Computed values

r²SCAN gives lead substituting for silicon in β-Si$_3$N$_4$ in P6$_3$/m (most stable configuration of each charge state) (remark: not checked against measurements) a minimum principal component of the elastic dipole tensor, charge state -2, Fermi level at the valence band maximum (positive for expansion) of 9.8 eV, an intermediate principal double-force moment of the defect (elastic dipole, positive = expansive), charge -2, Fermi level at the top of the valence band of 11.3 eV and a maximum eigenvalue of the elastic dipole tensor P$_{ij}$ for q = -2 and E$_F$ = E$_{VBM}$ (positive = expansive) of 35.6 eV.
HSE06 ΔSCF on r²SCAN+rVV10 geometries predicts that a surface Al atom (bonded to H and 3 O; 0.6 Å above the adsorbate-free surface's top heavy atom) beside reacted AlHMe2 (split into CH3Al (on O), H (on Al) and CH3 (on Al)) on clean α-Al$_2$O$_3$(0001) (adsorbed at a surface density of 0.73 × 10¹⁴ per cm²) (remark: its lab check passed, but had no case like this; its calibration, in a metal, may not carry over; other products may be lower) has an Al 2p3/2 binding energy (referenced to the vacuum level of the adsorbate-free surface, calibrated to one measured line) of 77.75 eV.
transition-state theory on r²SCAN+rVV10 predicts that the reaction Al(iBu)3 → C12H26Al* + H* (by C-H scission; Al(iBu)3 = triisobutylaluminium) on clean (0001) surface of ruthenium (surface cell area 1.57 nm², p = 10 Pa) (remark: this method missed its lab check on sticking probabilities; a lower path may exist; with estimated vibrations) has a log10 of the forward prefactor in s⁻¹ at 250 °C, with the adsorbed state as the initial state of 13.8 and a log10 of the first-order rate constant for reaction of the adsorbed species, in s⁻¹, at 250 °C of 9.8.
r²SCAN+rVV10 with HSE06 band edges gives ruthenium in an interstitial position in GaSb (atoms exchanged with reservoirs of the pure elements) (remark: an unsure finite-size correction; a lower state may be missing; not checked against measurements) a ΔH$_f$ (E$_F$ = E$_{VBM}$ + E$_g$/2) of 2.46 eV and a favoured charge state with the Fermi energy at the middle of the band gap of 0.00 e.
r²SCAN predicts that Co on Cu's site at the top of the slip by 1/6[11-2] on (111) in Cu in Fm-3m has a cobalt Bader net charge at the nearest site to the fault plane of 0.19 e, a d$_{min}$(Co–X) at the site nearest the fault plane, X = any neighboring atom of 2.479 angstrom, a QTAIM charge of Co at a site remote from the fault of 0.19 e, a Co nearest-neighbour distance far from the fault plane of 2.53 angstrom and a ΔV$_{rel}$ at a site remote from the fault plane of 0.5 Å3.
r²SCAN gives an O atom (bonded to 2 In and 1 Ga; 3.87 Å from the defect) at interstitial H (charge -1; as H on metal; nearest metals Ga at 1.6 Å, Ga at 2.6 Å, In at 2.7 Å, Zn at 2.9 Å and Ga at 3.0 Å) in non-crystalline InGaZnO$_4$ (remark: not checked against measurements; a learned potential made the glass; usually not the lowest form at this charge; without the cell's charged background, about 0.2 eV higher per unit of positive charge; with the core hole its sign may differ) an initial-state O 1s binding energy relative to the average for oxygen in the defect-free film of -0.78 eV and an initial-state ΔBE(O 1s) vs. the same atom without the defect of -0.16 eV.
DD-r²SCAN gives a beryllium–oxygen divacancy in wurtzite BeO (most stable configuration of each charge state) (remark: its two charges lie on unlike sites or axes; not checked against measurements) a (−/2−) double acceptor level above the valence band of 7.19 eV, a pressure dependence of the (-1/-2) level above E$_V$, d(E$_T$ − E$_V$)/dP of -2 meV/GPa and a pressure coefficient of E$_C$ − ε(-1/-2) of 53 meV/GPa.
r²SCAN on HSE06 geometries predicts that the complex formed by nitrogen substituting for oxygen and the oxygen vacancy in HfO$_2$ in Pca2$_1$ (charge 0, spin 1/2, on the O site with 3 Hf at a mean 2.10 Å and the O site with 4 Hf at a mean 2.18 Å, about C1 symmetry, nucleus: Hf with 6 O at 2.06 to 2.26 Å and 1 N at 2.14 Å, 6.39 Å from the atom with the most spin) (remark: hardly checked against measurements for such a metal; the electron may be partly the host's own; the orbital term is left out, and may be large; the isotropic part lacks core polarization) has an isotropic hyperfine coupling constant of ¹⁷⁷Hf of 27.3 MHz and a ¹⁷⁷Hf dipolar HFC A$_{dip}$ (A∥ = A$_{iso}$ + 2A_dip) of 0.90 MHz.